Simulation summary

Crystal; System; Method; Remark; Segregation energy at the most stable site, relative to the most stable site in bulk Mo (negative = bound) [eV]
ruthenium-containing Σ = 13 (431)[-111] symmetrical tilt boundary in body-centred cubic Mo; solute concentration per unit boundary area: 0.99 nm⁻²; RPBE; the same calculation in r2SCAN missed its lab check; -0.81